Simulation summary

gaseous CoCp(C2H4)⁻, anion of: (cyclopentadienyl)(ethylene)cobalt; ωB97M-V//ωB97X-D3(BJ); ground-state spin multiplicity 2